Relaxed structures from a DFT study of Cu on Ga's site near the interface of amorphous Al2O3 on amorphous InGaZnO4

They can include metastable forms and reference structures, such as a clean host or a free molecule. Learned potentials proposed many of the starting structures, and made any amorphous part.

A periodic cell (Al104CuGa39In40O316Zn40), relaxed in HSE06:
540
Lattice="11 11 0 -11 11 0 0 0 25.6374" pbc="T T T"
O -3.431 9.46 0.221
O 7.575 9.455 0.217
O 0.271 9.909 0.22
O 0.262 20.9 0.226
Ga -2.695 3.755 0.304
In 2.583 14.955 0.447
In 2.588 3.956 0.496
Cu -2.816 14.71 0.464
O -5.304 7.186 0.643
Zn 6.899 11.215 0.641
O 5.714 7.19 0.659
Zn -4.103 11.214 0.666
Zn -7.451 11.56 0.671
Zn 3.539 11.556 0.665
In -1.591 9.079 1.031
In -1.597 20.07 1.045
O -2.021 5.328 1.083
In -0.048 6.132 1.149
In -7.427 7.513 1.054
In 3.585 7.521 1.055
O 1.391 7.706 1.107
Ga -5.316 16.303 1.077
Ga 5.682 16.303 1.063
O 1.388 18.702 1.115
O -5.252 14.227 1.186
O 5.829 14.215 1.164
O -2.108 16.225 1.161
In -0.067 17.118 1.151
O 3.828 5.41 1.286
O 3.828 16.391 1.267
O -1.921 2.683 1.613
Zn -0.008 2.877 1.616
O -7.66 9.812 1.573
O 3.34 9.814 1.573
O -7.971 13.208 1.647
O 3.03 13.22 1.626
O -1.872 13.731 1.604
Zn 0.042 13.905 1.555
O 0.378 0.944 1.725
O 0.348 11.976 1.69
Zn -9.536 9.636 1.815
Zn 1.463 9.631 1.808
O 0.91 4.469 2.19
O 0.898 15.49 2.196
O -5.207 11.283 2.331
O 5.813 11.282 2.319
O -1.348 7.542 2.511
O 8.808 10.532 2.494
O -2.2 10.576 2.461
O -1.345 18.477 2.496
Ga -5.205 13.106 2.57
Ga 5.824 13.102 2.562
O -4.627 5.559 2.853
Zn -2.561 5.798 2.935
O -4.65 16.561 2.88
Zn -2.598 16.795 3.015
O -6.711 7.699 3.064
O 4.278 7.708 3.07
Ga -0.629 11.288 3.069
Ga 10.369 11.274 3.088
Ga -8.167 13.013 3.444
Ga 2.848 13.027 3.428
Zn -2.142 2.851 3.521
O 0.411 9.727 3.475
In -6.735 9.874 3.459
In 4.268 9.88 3.456
Zn -2.13 13.859 3.542
O 0.404 20.699 3.481
O 1.056 6.712 3.704
O 1.079 17.712 3.712
O -3.814 13.042 3.772
O 7.171 13.041 3.814
Ga -0.259 7.978 3.942
O -6.405 13.648 3.898
O 4.607 13.656 3.872
Ga -0.253 18.95 3.934
Ga 1.342 4.868 3.971
Zn -6.018 15.662 3.995
Zn 5 15.666 3.979
Ga 1.356 15.87 3.971
In -3.625 10.908 4.117
In 7.377 10.899 4.131
O -8.111 11.335 4.123
O 2.899 11.348 4.11
O -1.7 4.544 4.266
Zn 2.871 7.115 4.26
In -4.99 7.326 4.276
In 5.992 7.324 4.288
O -1.689 15.536 4.303
Zn 2.894 18.108 4.27
O 1.637 3.003 4.379
O -4.975 9.383 4.4
O 6.021 9.38 4.404
O 1.645 14.005 4.368
O -0.886 1.439 4.486
O -0.881 12.456 4.466
O 3.201 5.179 4.573
O 3.217 16.172 4.564
O -3.111 6.899 4.994
Zn -9.399 10.159 5.031
Zn 1.609 10.183 5.027
O -3.119 17.88 4.99
O -8.026 8.823 5.128
O 2.963 8.828 5.127
O -2.258 10.079 5.492
O 8.736 10.067 5.511
Ga -5.329 13.398 5.529
Ga 5.695 13.397 5.506
O -4.836 15.19 5.54
O 6.169 15.197 5.527
Zn 0.117 2.957 5.681
O -0.385 8.119 5.734
Zn 0.125 13.97 5.677
O -0.397 19.096 5.724
O 0.844 4.913 5.89
O -4.439 11.878 5.923
O 6.559 11.866 5.935
O 0.862 15.915 5.891
In -2.763 5.006 5.954
In -2.767 15.992 5.981
O -5.946 6.838 6.117
O 5.048 6.838 6.129
In 2.771 4.038 6.384
In 2.787 15.035 6.376
In -1.236 11.544 6.48
In 9.764 11.533 6.493
In -2.36 8.233 6.556
O -6.886 13.318 6.6
O 4.13 13.321 6.585
In -2.36 19.221 6.562
Zn 0.267 6.551 6.717
O -10.181 10.731 6.725
O 0.815 10.741 6.719
Zn 0.271 17.545 6.719
In -7.129 8.299 6.933
In 3.858 8.299 6.933
O -1.281 2.593 7.035
O -1.282 13.603 7.025
Zn -8.28 11.935 7.126
Zn 2.734 11.942 7.119
O 1.478 2.538 7.198
O 1.485 13.539 7.191
O -6.851 10.395 7.298
O 4.145 10.394 7.296
Zn -5.371 5.399 7.383
O -1.621 6.316 7.362
Zn -5.381 16.401 7.397
O -1.621 17.306 7.37
O 1.72 7.702 7.612
O 1.723 18.7 7.61
In -4.635 10.823 7.662
In 6.369 10.815 7.669
O -3.572 4.435 7.786
O -3.949 8.818 7.796
O 7.049 8.807 7.802
O -3.582 15.434 7.807
Ga 0.814 9.318 7.922
Ga 0.817 20.313 7.932
O 3.977 4.494 8.007
O 3.988 15.495 8.002
O -2.566 11.424 8.144
O 8.434 11.418 8.156
In -2.914 13.556 8.517
In 8.085 13.559 8.513
Ga -6.596 13.718 8.568
Ga 4.414 13.72 8.56
O -0.869 9.068 8.657
O -4.924 12.89 8.652
O 6.081 12.889 8.653
O -0.869 20.061 8.656
In 0.239 3.02 8.827
In 0.245 14.022 8.82
Zn -2.447 5.516 9.011
O -6.803 8.328 9.025
O 4.191 8.329 9.026
Zn -2.444 16.512 9.024
O -7.669 12.165 9.12
O 3.334 12.171 9.116
Ga -7.113 10.222 9.192
Ga 3.884 10.224 9.188
O -5.086 6.116 9.274
O 5.904 6.115 9.284
O -9.024 9.77 9.356
O 1.973 9.775 9.35
O -0.033 12.095 9.548
O -0.031 1.09 9.554
O -1.564 3.796 9.635
Zn 2.248 7.598 9.581
In -4.703 8.143 9.639
In 6.29 8.14 9.644
O -1.559 14.791 9.634
Zn 2.251 18.593 9.576
O -5.295 10.381 9.778
O 5.7 10.38 9.78
O 1.661 3.901 10.025
In -1.631 10.922 9.979
In 9.366 10.926 9.992
O 1.667 14.902 10.019
Zn 1.668 11.516 10.15
O -2.677 7.063 10.223
Ga -1.016 7.911 10.153
Zn -9.33 11.511 10.155
O -2.677 18.059 10.228
Ga -1.017 18.908 10.154
Ga 4.692 5.297 10.38
O 0.481 6.926 10.398
O -6.492 14.439 10.378
O 4.515 14.44 10.372
Ga 4.7 16.299 10.37
O 0.482 17.925 10.396
Zn -4.86 12.231 10.554
Zn 6.139 12.235 10.554
O -2.907 12.499 10.587
O 8.09 12.504 10.591
O 3.213 6.435 10.772
O 3.219 17.434 10.766
Ga 2.86 3.029 11.2
Ga 2.867 14.028 11.192
O -1.255 9.378 11.314
O -1.259 20.374 11.316
In 1.185 5.33 11.613
In 1.193 16.33 11.609
In -1.81 2.842 11.747
O -8.821 12.421 11.727
O 2.18 12.423 11.722
In -1.81 13.838 11.746
O -7.616 9.371 11.86
O 3.379 9.365 11.865
O -5.556 5.938 12.028
O 5.439 5.935 12.036
Zn -3.457 6.274 11.974
Ga -6.774 7.525 11.985
Ga 4.221 7.522 11.991
O -5.106 8.491 11.956
O 5.89 8.487 11.958
Zn -3.462 17.271 11.977
O -5.737 12.216 12.242
O 5.259 12.213 12.24
O -0.06 3.695 12.266
O -0.062 14.703 12.258
O -2.887 4.519 12.4
Zn -6.008 10.333 12.429
Zn 4.99 10.33 12.426
O -2.889 15.516 12.4
O 2.84 4.271 12.521
O 2.846 15.27 12.513
O -0.869 1.087 12.798
O -0.863 12.096 12.803
Ga 0.952 1.268 13.077
Ga -1.205 8.938 13.113
Ga 0.958 12.273 13.079
Ga -1.209 19.935 13.114
O -2.701 7.757 13.212
O -2.706 18.754 13.216
Ga -8.712 9.115 13.346
Zn 4.354 4.901 13.45
O 0.545 8.28 13.438
Ga 2.288 9.114 13.354
Zn 4.359 15.902 13.441
O 0.544 19.278 13.43
O 3.271 7.357 13.529
O 3.272 18.361 13.52
O 0.592 5.616 13.653
Ga -5.058 13.038 13.7
Ga 5.941 13.034 13.697
O 0.605 16.612 13.654
Ga -4.31 8.438 13.767
Ga 6.684 8.431 13.772
O -3.207 13.185 13.785
O 7.792 13.182 13.779
O -9.464 10.749 13.934
O 1.542 10.755 13.937
O -5.123 14.839 14.028
O 5.877 14.836 14.023
Al 0.058 15 14.042
Al 0.061 3.998 14.054
Al -3.243 4.058 14.064
O -4.749 10.187 14.081
O 6.242 10.18 14.083
Al -3.242 15.059 14.066
O 1.022 2.544 14.344
O 1.029 13.557 14.34
O -1.511 9.937 14.601
O 9.486 9.932 14.604
Al 0.652 6.981 14.665
Al 0.655 17.982 14.659
O -1.553 3.816 14.846
In -1.69 12.066 14.799
In 9.306 12.064 14.795
O -1.548 14.828 14.846
O -3.524 5.58 15.042
O -3.526 16.576 15.048
O -7.883 9.233 15.118
O 3.112 9.228 15.127
O -5.247 7.609 15.224
O 5.75 7.602 15.233
Al -7.345 7.511 15.333
Al 3.652 7.504 15.342
O 4.136 5.696 15.363
O 5.323 12.449 15.38
O -5.675 12.45 15.382
O 4.14 16.702 15.35
O -0.795 7.237 15.617
O -0.794 18.232 15.609
Al -9.048 10.434 15.677
Al 1.954 10.439 15.68
Al -4.806 10.932 15.681
Al 6.185 10.927 15.682
O 1.986 17.778 15.748
Al -5.16 5.689 15.83
O 1.982 6.77 15.757
O 3.086 14.41 15.849
Al -5.162 16.679 15.838
O 3.084 3.404 15.855
Al 1.413 2.528 16.095
O 0.676 4.269 16.12
Al 2.46 5.048 16.103
Al -2.359 6.492 16.065
Al -1.165 8.974 16.059
Al 1.414 13.532 16.093
O 0.681 15.272 16.142
Al 2.465 16.056 16.093
Al -2.354 17.484 16.065
Al -1.165 19.966 16.059
O -3.168 11.315 16.23
O 7.826 11.313 16.223
O -8.757 12 16.324
O 2.252 12.007 16.321
O -2.804 8.249 16.371
O 8.198 8.239 16.378
O 0.465 9.67 16.389
O -0.462 12.879 16.443
Al -6.396 13.756 16.429
Al 4.608 13.764 16.419
O 0.466 20.658 16.387
O -0.467 1.875 16.456
Al -1.165 3.576 16.665
Al -1.161 14.578 16.669
O 5.538 9.745 16.806
O -5.46 9.754 16.801
O -5.241 15.092 16.79
O 5.761 15.102 16.779
Al -4.483 8.219 16.935
Al 6.519 8.209 16.941
O -2.064 5.141 17.198
O -2.91 13.806 17.243
O 8.085 13.803 17.244
O -2.062 16.14 17.206
O -7.025 7.671 17.289
O 3.964 7.663 17.301
O -4.332 6.391 17.363
O -4.336 17.381 17.373
Al -3.705 4.316 17.622
Al -3.702 15.315 17.632
O -8.274 10.158 17.696
O 2.728 10.165 17.698
Al -6.805 9.317 17.846
Al 4.19 9.31 17.849
Al 7.907 12.149 17.777
Al -3.09 12.155 17.784
O 2.527 5.214 17.871
O -6.707 12.921 17.937
O 4.309 12.936 17.933
O 2.543 16.228 17.858
O 1.538 2.578 18.073
Al 0.981 9.588 18.101
O 1.544 13.578 18.072
Al 0.984 20.576 18.098
Al -8.37 12.05 18.157
Al 2.644 12.06 18.15
Al 2.732 6.879 18.338
Al 2.752 17.887 18.335
O -0.678 3.513 18.502
O -0.674 14.508 18.506
Al 1.149 4.309 18.632
O 1.376 7.952 18.571
O -0.805 9.1 18.583
O 6.495 11.53 18.649
Al 1.165 15.318 18.609
O 1.383 18.943 18.572
O -0.803 20.086 18.581
Al -0.11 1.792 18.651
O -4.258 8.494 18.716
O 6.74 8.484 18.722
O -4.506 11.541 18.656
Al -0.098 12.798 18.673
O -10.131 11.205 18.838
O -1.661 11.82 18.76
O 9.331 11.809 18.754
O 0.119 5.752 18.893
O 0.877 11.21 18.852
O 0.122 16.744 18.899
Al -3.788 6.784 19.146
Al -1.538 5.05 19.21
Al -1.528 16.037 19.232
Al -3.789 17.772 19.155
O -3.527 4.739 19.33
O -2.053 6.833 19.326
Al -0.304 7.441 19.28
O -3.529 15.727 19.345
Al -0.3 18.431 19.288
O -2.053 17.817 19.351
Al -5.891 12.501 19.478
Al 5.13 12.508 19.471
O 4.553 9.345 19.632
O -6.443 9.351 19.624
Al -1.515 10.312 19.666
Al 9.487 10.301 19.66
Al -4.614 9.968 19.792
Al 6.385 9.961 19.792
O 3.462 6.74 19.945
O -7.667 11.872 19.895
O 3.355 11.885 19.881
O 3.499 17.753 19.935
O 1.87 4.251 20.345
O 1.931 15.256 20.3
O -5.029 6.387 20.357
O 5.95 6.38 20.351
O 0.449 1.918 20.453
O -3.005 10.187 20.512
O 7.997 10.167 20.505
O 0.473 12.927 20.471
O -5.048 13.798 20.464
O 6 13.799 20.456
Al -6.132 7.772 20.731
Al 4.849 7.76 20.735
Al -10.027 11.205 20.725
Al 0.975 11.203 20.739
Al -4.862 15.615 20.79
Al 6.168 15.622 20.788
O -1.229 4.712 20.94
O -8.946 9.759 20.851
O 2.073 9.763 20.863
Al 3.763 10.473 20.939
O -5.442 11.341 20.881
O 5.577 11.351 20.88
O 0.108 7.478 21.006
Al -7.248 10.448 20.958
O -1.199 15.674 20.962
Al 2.979 16.489 21.039
O 0.113 18.474 21.006
Al 2.944 5.48 21.056
O -0.558 10.381 21.096
O -0.56 21.382 21.093
O -4.782 8.78 21.444
Al 1.369 14.027 21.445
Al 1.295 3.008 21.474
O 6.202 8.781 21.452
O 4.368 4.583 21.646
O 4.393 15.572 21.633
Al 0.055 5.784 21.805
Al 1.665 8.171 21.775
Al -4.435 12.637 21.824
Al 6.61 12.658 21.814
Al 0.1 16.779 21.829
Al 1.66 19.182 21.765
O 3.619 8.221 22.006
O -7.356 8.301 21.989
Al -3.413 9.63 22.137
Al 7.594 9.614 22.131
O 1.881 17.336 22.125
O 1.82 6.279 22.154
O -2.783 13.281 22.207
O -3.806 4.85 22.307
O 8.272 13.342 22.251
Al -2.165 15.105 22.325
O -3.812 15.838 22.293
Al -2.119 4.2 22.392
O -10.004 11.469 22.54
O 2.736 13.413 22.46
O -8.317 13.465 22.504
O 0.425 3.975 22.636
O 0.995 11.457 22.553
O 0.64 15.076 22.616
O -7.14 10.95 22.766
O 3.871 10.912 22.752
Al -0.402 10.242 22.879
Al -6.861 14.37 22.916
Al 4.16 14.352 22.894
Al -0.396 21.242 22.875
O -1.947 9.08 22.99
O 9.057 9.081 22.994
O -4.046 11.087 23.017
O 6.994 11.101 23.001
O -1.215 5.941 23.083
O -5.394 13.404 23.14
O 5.625 13.389 23.123
O -1.13 16.974 23.104
O 0.759 8.85 23.272
Al 2.476 11.839 23.297
Al -8.539 11.864 23.308
O 0.752 19.851 23.28
O -5.961 6.463 23.59
O 5.074 6.452 23.624
Al -6.857 7.921 23.617
Al 4.162 7.902 23.628
Al -4.42 5.759 23.706
Al -5.665 10.835 23.747
Al 5.355 10.825 23.72
Al -4.385 16.739 23.719
Al -1.72 7.464 23.753
Al -1.693 18.465 23.753
Al 8.702 12.725 23.869
Al -2.258 12.799 23.868
O -1.595 14.504 23.969
O -1.689 3.544 24.206
O -3.417 7.163 24.187
O 5.376 9.121 24.238
O -1.022 11.534 24.184
O 9.99 11.529 24.183
O -3.388 18.146 24.194
Al 0.1 3.92 24.328
O -5.654 9.132 24.26
Al 0.104 14.958 24.256
O -6.949 14.489 24.678
O 4.065 14.47 24.659
O 2.839 8.045 24.754
O 2.825 19.038 24.751
Al 1.046 8.389 25
O -8.857 11.534 24.966
O 2.144 11.533 24.957
Al 5.719 13.64 25.011
Al -5.275 13.693 25.028
Al 1.04 19.382 25.01
O -4.308 4.613 25.102
O -4.31 15.597 25.116
O 0.996 5.118 25.225
O -0.733 7.66 25.22
Al -4.451 8.213 25.184
Al 6.566 8.197 25.178
O -5.777 11.83 25.231
O 5.191 11.805 25.208
O -3.455 13.043 25.228
O 7.502 12.953 25.177
O 0.975 16.131 25.233
O 0.565 2.557 25.332
O 0.585 13.583 25.281
O -0.746 18.647 25.255
Al 0.431 0.732 25.492
Al 0.427 11.748 25.46
